Relaxed structures from a DFT study of the gas-phase protolysis TiHF3 + H2 → TiH2F2 + HF

They can include metastable forms and fragments. Learned potentials proposed many of the starting structures.

The reactants' complex (3 F, 3 H and 1 Ti atoms, singlet), relaxed in ωB97X-D3(BJ):
7
pbc="F F F"
Ti 0.804 -0.19 0.015
F 0.647 1.48 -0.476
F 2.474 -0.62 0.274
F 0.005 -1.35 -1.02
H 0.119 -0.325 1.528
H -2.11 0.135 -0.206
H -1.938 0.871 -0.116
